r2SCAN predicts that SnFeHf in F-43m has a bulk modulus of 111 GPa.
a learned potential, on a structure that the potential relaxed and DFT didn't gives MgNi4Ge2 in I4/mcm a volume by a learned potential, on a structure that it relaxed and DFT didn't of 13.34 Å³ per atom, a formation energy by a learned potential, on a structure that it relaxed and DFT didn't of -0.312 eV per atom and an energy above rivals by a learned potential, on a structure that it relaxed and DFT didn't of 77 meV per atom.
r2SCAN gives AlRuO4 in Cmmm a computed band gap of 0.0 eV.
r2SCAN gives Rh2Au2O7 in Fd-3m (remark: the magnetic order is undecided) a net magnetic moment of 0.0 μB/atom.
r²SCAN+rVV10 gives Sc2Mn3Te3O18 in R32 (remark: the magnetic order is undecided) a net magnetic moment of 0.1 μB/atom.
r²SCAN, against HSE06's band edges predicts that hydrogen in an interstitial position (H(i)) in chalcopyrite BeSiAs2 has a defect's donor level, below the conduction-band bottom of 0.80 eV, a defect's acceptor level, above the valence-band top of 0.85 eV, a defect's deepest level, from the nearer band edge of 0.80 eV and a formation energy of interstitial H⁺ at the valence-band top of 1.34 eV.
r²SCAN+rVV10 gives scandium(III) sulfide in Fddd a density of 2.94 g/cm³, an energy above competing phases of -112 meV/atom and a cohesive energy of 5.75 eV/atom. In experiments on it, the density is 2.917 g/cm³ (x-ray) and the cohesive energy is 5.71 eV per atom (heats of formation).
r2SCAN gives CoTaB3 in Cmcm a net magnetic moment of 0.0 μB/atom.
r²SCAN+rVV10 gives InY3S in Pnma a bulk modulus of 68 GPa.
r2SCAN gives SnZr2CoTe2 in P-4m2 a net magnetic moment of 0.0 μB/atom.
r²SCAN+rVV10 predicts that Sc21CsTe32 in C2/m has a computed band gap of 0.4 eV.
r²SCAN+rVV10, averaged at 300 K gives SbO5SF in P21/c a mean hole mass of 14.11 mₑ.